DFT results

* low-density amorphous InGaZnO₄ (5.53 g/cm³), O atom (bonded to 2 In, 1 Ga and 1 Zn; 3.94 Å from the defect) at an O vacancy holding one H (charge -1; as H on metal; the missing O was bonded to 2 In and 1 Zn; nearest metals In at 2.0 Å, In at 2.1 Å, Zn at 2.7 Å, Zn at 3.5 Å and In at 3.6 Å): DFT (r2SCAN) (remark: not checked against measurements; a learned potential made the glass; it may ionize in a larger cell; metals trap two of the electrons, and in HSE06 such forms are almost never as stable as charge +1; without the cell's charged background, about 0.2 eV higher per unit of positive charge; with the core hole its sign may differ) initial-state O 1s core-level binding energy shift relative to the O average in the defect-free film 0.18 eV, initial-state O 1s core-level binding energy shift relative to the same atom in the defect-free structure 0.15 eV